## Ag6ScF12 in R-3
DFT (r2SCAN) results
average partial charge on silver by Bader partitioning: 1.06 e
average partial charge on scandium by Bader partitioning: 2.24 e
average partial charge on fluorine by Bader partitioning: -0.72 e

## Rb3Lu(BO3)2 in P-3m1
DFT (r2SCAN) results
average partial charge on rubidium by Bader partitioning: 0.84 e
average partial charge on lutetium by Bader partitioning: 2.26 e
average partial charge on boron by Bader partitioning: 2.39 e
average partial charge on oxygen by Bader partitioning: -1.60 e

## ScAuAl in P-62m
DFT (r2SCAN) results
average partial charge on scandium by Bader partitioning: 1.63 e
average partial charge on gold by Bader partitioning: -2.98 e
average partial charge on aluminum by Bader partitioning: 1.35 e

## La2CF2 in P-3m1
DFT (r2SCAN) results
average partial charge on lanthanum by Bader partitioning: 1.89 e
average partial charge on carbon by Bader partitioning: -2.09 e
average partial charge on fluorine by Bader partitioning: -0.84 e

## AgCO2N3 in Pbcm
DFT (r2SCAN) results
average partial charge on silver by Bader partitioning: 0.69 e
average partial charge on carbon by Bader partitioning: 1.77 e
average partial charge on oxygen by Bader partitioning: -0.50 e
average partial charge on nitrogen by Bader partitioning: -0.49 e

## BaAgGaF6 in P312
DFT (r2SCAN) results
average partial charge on silver by Bader partitioning: 0.77 e
average partial charge on barium by Bader partitioning: 1.77 e
average partial charge on gallium by Bader partitioning: 2.20 e
average partial charge on fluorine by Bader partitioning: -0.79 e

## LaPd5Sb2 in Immm
DFT (r2SCAN) results
average partial charge on lanthanum by Bader partitioning: 1.67 e
average partial charge on palladium by Bader partitioning: -0.43 e
average partial charge on antimony by Bader partitioning: 0.24 e

## Zr3Ir2AuZn3 in P-62m
DFT (r2SCAN) results
average partial charge on zirconium by Bader partitioning: 1.69 e
average partial charge on iridium by Bader partitioning: -1.92 e
average partial charge on gold by Bader partitioning: -1.28 e
average partial charge on zinc by Bader partitioning: 0.02 e